First-principles data

monoclinic B1 Ba1 K1 O8 P2 [#9] by DFT-r2SCAN => EFG V_zz (K) 1.87 ×10²¹ V/m², asymmetry parameter η of the K EFG tensor 0.62, abs(C_Q) for K 2.72 MHz, K NQR frequency ν_NQR (highest line) 1.45 MHz, EFG V_zz (Ba) 10.8 ×10²¹ V/m², asymmetry parameter η of the Ba EFG tensor 0.89
Gd2BiO2 [I4/mmm] by DFT-r2SCAN => EFG V_zz (Gd) 9.74 ×10²¹ V/m², asymmetry parameter η of the Gd EFG tensor 0.00, abs(C_Q) for Gd 299 MHz, Gd NQR frequency ν_NQR (highest line) 150 MHz, EFG V_zz (Bi) -80.4 ×10²¹ V/m², asymmetry parameter η of the Bi EFG tensor 0.00
orthorhombic Cs2 Ga1 Li3 S4 [#72] by DFT-r2SCAN => EFG V_zz (Cs) -3.40 ×10²¹ V/m², asymmetry parameter η of the Cs EFG tensor 0.51, abs(C_Q) for Cs 0.282 MHz, Cs NQR frequency ν_NQR (highest line) 0.059 MHz, EFG V_zz (Ga) 1.52 ×10²¹ V/m², asymmetry parameter η of the Ga EFG tensor 0.19
tetragonal Ga4 Ni1 Pt1 [#123] by DFT-r2SCAN => EFG V_zz (Ga) 1.58 ×10²¹ V/m², asymmetry parameter η of the Ga EFG tensor 0.61, abs(C_Q) for Ga 6.54 MHz, Ga NQR frequency ν_NQR (highest line) 3.47 MHz
monoclinic Ge1 Sc1 Se3 Tl1 [#11] by r2SCAN+rVV10 => EFG V_zz (Ge) -6.53 ×10²¹ V/m², asymmetry parameter η of the Ge EFG tensor 0.32, abs(C_Q) for Ge 30.9 MHz, Ge NQR frequency ν_NQR (highest line) 5.11 MHz
monoclinic Cr1 Se6 Ti2 [#12] by r2SCAN+rVV10 => EFG V_zz (Cr) -2.71 ×10²¹ V/m², asymmetry parameter η of the Cr EFG tensor 0.89, abs(C_Q) for Cr 9.82 MHz, Cr NQR frequency ν_NQR (highest line) 5.52 MHz, EFG V_zz (Ti) -2.63 ×10²¹ V/m², asymmetry parameter η of the Ti EFG tensor 0.08
orthorhombic Ti1 Zr2 [#63] by DFT-r2SCAN => EFG V_zz (Zr) 5.69 ×10²¹ V/m², asymmetry parameter η of the Zr EFG tensor 0.36, abs(C_Q) for Zr 24.2 MHz, Zr NQR frequency ν_NQR (highest line) 7.09 MHz, EFG V_zz (Ti) -1.03 ×10²¹ V/m², asymmetry parameter η of the Ti EFG tensor 0.09
monoclinic Au1 Br4 Cu1 [#15] by r2SCAN+rVV10 => EFG V_zz (Cu) 2.41 ×10²¹ V/m², asymmetry parameter η of the Cu EFG tensor 0.03, abs(C_Q) for Cu 12.8 MHz, Cu NQR frequency ν_NQR (highest line) 6.42 MHz
poitevinite (CuSO₄·H₂O) by r2SCAN+U => EFG V_zz (S) -2.39 ×10²¹ V/m², asymmetry parameter η of the S EFG tensor 0.59, abs(C_Q) for S 4.01 MHz, S NQR frequency ν_NQR (highest line) 2.12 MHz
cubic Ge2 N1 O1 Sr6 [#225] by r2SCAN+rVV10 => EFG V_zz (Sr) -15.0 ×10²¹ V/m², asymmetry parameter η of the Sr EFG tensor 0.00, abs(C_Q) for Sr 111 MHz, Sr NQR frequency ν_NQR (highest line) 18.5 MHz, EFG V_zz (Ge) 0.00 ×10²¹ V/m², EFG V_zz (O) 0.00 ×10²¹ V/m²
hexagonal Ni1 W4 Zr9 [#194] by DFT-r2SCAN => EFG V_zz (Ni) 6.91 ×10²¹ V/m², asymmetry parameter η of the Ni EFG tensor 0.00, abs(C_Q) for Ni 27.1 MHz, Ni NQR frequency ν_NQR (highest line) 13.5 MHz
tetragonal K1 Rb2 S4 Sb1 [#121] by r2SCAN+rVV10 => EFG V_zz (S) 20.2 ×10²¹ V/m², asymmetry parameter η of the S EFG tensor 0.01, abs(C_Q) for S 33.9 MHz, S NQR frequency ν_NQR (highest line) 16.9 MHz
orthorhombic Ce2 K1 Li1 Se4 [#63] by r2SCAN+rVV10 => EFG V_zz (K) 0.74 ×10²¹ V/m², asymmetry parameter η of the K EFG tensor 0.01, abs(C_Q) for K 1.07 MHz, K NQR frequency ν_NQR (highest line) 0.536 MHz, EFG V_zz (Li) -0.054 ×10²¹ V/m², asymmetry parameter η of the Li EFG tensor 0.51
orthorhombic K1 Na1 S1 [#62] by DFT-r2SCAN => EFG V_zz (K) 1.29 ×10²¹ V/m², asymmetry parameter η of the K EFG tensor 0.23, abs(C_Q) for K 1.88 MHz, K NQR frequency ν_NQR (highest line) 0.947 MHz, EFG V_zz (Na) 0.24 ×10²¹ V/m², asymmetry parameter η of the Na EFG tensor 0.02
orthorhombic Ga1 Sn1 [#63] by DFT-r2SCAN => EFG V_zz (Ga) -2.32 ×10²¹ V/m², asymmetry parameter η of the Ga EFG tensor 0.13, abs(C_Q) for Ga 9.59 MHz, Ga NQR frequency ν_NQR (highest line) 4.81 MHz, EFG V_zz (Sn) 8.94 ×10²¹ V/m², asymmetry parameter η of the Sn EFG tensor 0.44
Sr3Cu2O6 [I4/mmm] by DFT-r2SCAN => EFG V_zz (Cu) 2.29 ×10²¹ V/m², asymmetry parameter η of the Cu EFG tensor 0.07, abs(C_Q) for Cu 12.2 MHz, Cu NQR frequency ν_NQR (highest line) 6.10 MHz
SrLa2Mg3 [P4/mmm] by DFT-r2SCAN => EFG V_zz (Sr) -3.17 ×10²¹ V/m², asymmetry parameter η of the Sr EFG tensor 0.00, abs(C_Q) for Sr 23.4 MHz, Sr NQR frequency ν_NQR (highest line) 3.90 MHz, EFG V_zz (La) 3.19 ×10²¹ V/m², asymmetry parameter η of the La EFG tensor 0.00
Ba3Sn4Bi [I4/mcm] by DFT-r2SCAN => EFG V_zz (Sn) 7.91 ×10²¹ V/m², asymmetry parameter η of the Sn EFG tensor 0.26, EFG V_zz (Bi) 21.8 ×10²¹ V/m², asymmetry parameter η of the Bi EFG tensor 0.00, abs(C_Q) for Bi 222 MHz, Bi NQR frequency ν_NQR (highest line) 37.0 MHz
orthorhombic Cu2 Mn1 O7 Sr2 Y1 [#46] by r2SCAN+U => EFG V_zz (Sr) -4.49 ×10²¹ V/m², asymmetry parameter η of the Sr EFG tensor 0.14, abs(C_Q) for Sr 33.1 MHz, Sr NQR frequency ν_NQR (highest line) 5.51 MHz, EFG V_zz (Y) -2.39 ×10²¹ V/m², asymmetry parameter η of the Y EFG tensor 0.01
rhombohedral Ag1 Au1 Ga2 Sc4 [#166] by DFT-r2SCAN => EFG V_zz (Ag) -0.59 ×10²¹ V/m², asymmetry parameter η of the Ag EFG tensor 0.00, EFG V_zz (Ga) 0.28 ×10²¹ V/m², asymmetry parameter η of the Ga EFG tensor 0.00, abs(C_Q) for Ga 1.14 MHz, Ga NQR frequency ν_NQR (highest line) 0.572 MHz
tetragonal Cd1 Cl6 Cu1 Tl2 [#87] by r2SCAN+U+rVV10 => EFG V_zz (Cd) -8.34 ×10²¹ V/m², asymmetry parameter η of the Cd EFG tensor 0.02
L12 trinickel silicide by DFT-r2SCAN => EFG V_zz (Ni) -5.10 ×10²¹ V/m², asymmetry parameter η of the Ni EFG tensor 0.00, abs(C_Q) for Ni 20.0 MHz, Ni NQR frequency ν_NQR (highest line) 9.98 MHz, EFG V_zz (Si) 0.00 ×10²¹ V/m²
triclinic C₁₅H₁₈INO [#2] by r2SCAN+rVV10 => EFG V_zz (O) -15.3 ×10²¹ V/m², asymmetry parameter η of the O EFG tensor 0.15, abs(C_Q) for O 9.48 MHz, O NQR frequency ν_NQR (highest line) 2.83 MHz, EFG V_zz (N) -8.46 ×10²¹ V/m², asymmetry parameter η of the N EFG tensor 0.13
AgS2O6F2 [P-1] by r2SCAN+rVV10 => EFG V_zz (Ag) -16.3 ×10²¹ V/m², asymmetry parameter η of the Ag EFG tensor 0.03, EFG V_zz (S) 8.10 ×10²¹ V/m², asymmetry parameter η of the S EFG tensor 0.32, abs(C_Q) for S 13.6 MHz, S NQR frequency ν_NQR (highest line) 6.91 MHz
Li6NICl2 [C2/m] by DFT-r2SCAN => EFG V_zz (N) 0.66 ×10²¹ V/m², asymmetry parameter η of the N EFG tensor 0.32, abs(C_Q) for N 0.327 MHz, N NQR frequency ν_NQR (highest line) 0.271 MHz, EFG V_zz (I) -16.4 ×10²¹ V/m², asymmetry parameter η of the I EFG tensor 0.27
orthorhombic Ge1 Rh1 V1 [#62] by DFT-r2SCAN => EFG V_zz (Ge) 6.38 ×10²¹ V/m², asymmetry parameter η of the Ge EFG tensor 0.06, abs(C_Q) for Ge 30.3 MHz, Ge NQR frequency ν_NQR (highest line) 5.04 MHz
hexagonal Bi1 Co1 Mg14 [#187] by DFT-r2SCAN => EFG V_zz (Co) -2.78 ×10²¹ V/m², asymmetry parameter η of the Co EFG tensor 0.11, abs(C_Q) for Co 28.2 MHz, Co NQR frequency ν_NQR (highest line) 6.04 MHz, EFG V_zz (Bi) 15.2 ×10²¹ V/m², asymmetry parameter η of the Bi EFG tensor 0.00
tetragonal Mg12 Sc1 Y3 [#123] by DFT-r2SCAN => EFG V_zz (Sc) -1.32 ×10²¹ V/m², asymmetry parameter η of the Sc EFG tensor 0.00, abs(C_Q) for Sc 7.03 MHz, Sc NQR frequency ν_NQR (highest line) 1.51 MHz
MgPd8Sn2 [Immm] by DFT-r2SCAN => EFG V_zz (Mg) -0.15 ×10²¹ V/m², asymmetry parameter η of the Mg EFG tensor 0.32, abs(C_Q) for Mg 0.722 MHz, Mg NQR frequency ν_NQR (highest line) 0.213 MHz, EFG V_zz (Sn) -2.93 ×10²¹ V/m², asymmetry parameter η of the Sn EFG tensor 0.79
monoclinic C₂H₅N₄O₃PZn [#14] by r2SCAN+rVV10 => EFG V_zz (Zn) -2.99 ×10²¹ V/m², asymmetry parameter η of the Zn EFG tensor 0.93, abs(C_Q) for Zn 8.81 MHz, Zn NQR frequency ν_NQR (highest line) 2.36 MHz, EFG V_zz (P) -1.45 ×10²¹ V/m², asymmetry parameter η of the P EFG tensor 0.76
orthorhombic Sc2 Te1 [#71] by DFT-r2SCAN => EFG V_zz (Te) 8.26 ×10²¹ V/m², asymmetry parameter η of the Te EFG tensor 0.75
MgMn2V4O12 [C2] by r2SCAN+U => EFG V_zz (Mg) -0.70 ×10²¹ V/m², asymmetry parameter η of the Mg EFG tensor 0.39, abs(C_Q) for Mg 3.36 MHz, Mg NQR frequency ν_NQR (highest line) 0.981 MHz